1. w-AlN, vacancy–magnesium defect pair (Va_N–Mg_Al), charge -1, spin 1/2, about Cs symmetry, nucleus: Al with 4 N at 1.88 to 1.89 Å, 3.04 Å from the atom with the most spin: r2SCAN on HSE06 geometries (remark: the isotropic part lacks core polarization) ²⁷Al isotropic hyperfine coupling constant 19.1 MHz, b(²⁷Al) = (A∥ − A_iso)/2 1.54 MHz
2. the aqueous reaction HCl + In(OH)2(NHInF2(H2O))(H2O) → In(OH)2(NH2)(H2O) + InF2Cl(H2O), undissociated molecules at 1 mol/L in pure water, no explicit solvent: LC-ωPBE-D3(BJ)/SMD//B3LYP-D4 (remark: checked against only a few measurements) ΔG at 25 °C -65.3 kJ mol⁻¹
3. Ga vacancy decorated with 3 H near the a-Al2O3/a-InGaZnO4 heterointerface, 2.2 Å into the amorphous InGaZnO4 from interface 1: r2SCAN meta-GGA (remark: one site in one model; one charge is only metastable; the glass itself may hold the carrier; includes a wider rearrangement of the stack; the same calculation in HSE06 missed its lab check) E(+3/+2) − EV, with EV of amorphous InGaZnO4 -0.03 eV
4. uncharged aqueous species [MoO(C6H4O2)(C6H5O2)2], distorted octahedral, singlet, ligand bound by 4 phenolic O and 1 phenolic OH, protonated at coordinated phenolic O and phenolic O; ligand, in any protonation state: catecholate: B3LYP-D4/C-PCM with no outer waters O–H bond length for the most positively charged H 0.972 Å, ZPE 760.9 kJ mol⁻¹, coordination number of Mo 6
5. rhombohedral AlLaO3 in R-3c, He_i diffusion, path: the lowest for long-range travel, charge 0: r2SCAN meta-GGA (remark: rough, as the host's stress is far from linear; depends on the cell's size; not checked against measurements) migration energy Em at ΔV/V0 = -1.5% (hydrostatic) 0.974 eV, migration energy Em at ΔV/V0 = +1.5% (hydrostatic) 0.896 eV, diffusion barrier at +2% equibiaxial strain in the (001) plane 0.678 eV
6. the reaction Al(CH3)2Cl* → Al(CH3)2* + Cl* on Al/Sc-terminated Al3Sc(111) precovered with 10.3 Sc per nm², 1.16 nm² cell: harmonic transition-state theory on optB88-vdW//rev-vdW-DF2 (remark: the same calculation in rev-vdW-DF2 missed its lab check on clean surfaces' barriers; no saddle was found on the path; may be too fast, as any rise to the separated fragments isn't counted) log10 of the reaction probability per gas-surface collision at 300 °C 0.0
7. hydroxylated α-cristobalite SiO2(101) (single silanols, 4.9 OH/nm²), band of the O-H stretch of hydrogen-bonded OH bonded to Si (one mode per cell) at the reacting site before the step Al-O-H* + Hf(NMe2)4 → Al-O-Hf(NMe2)3* + HNMe2 (earlier: AlMe3 monomer binds at O-H and loses Me as CH4, then H2O replaces the grafted group's Me with OH, releasing CH4 (twice)), 1.6 nm² cell: rev-vdW-DF2 (remark: such values missed their lab check in r2SCAN+rVV10) harmonic vibrational wavenumber ν̃ 3080 cm^-1
8. La-doped polar orthorhombic HfO2 (Pca2₁) with La on 12.5% of cation sites and charge-compensating vacancies on 3.12% of O sites, (001) film at 0% biaxial strain, one quasi-random Hf28La4O62 cell, uniform polarization reversal with oxygen crossing the cation planes, through Pbcm: r2SCAN+rVV10 (remark: includes an atom's hop to another site) mean displacement of the anion sublattice relative to the cation sublattice 0.814 Å, effective anion charge averaged over the switching path -2.01 e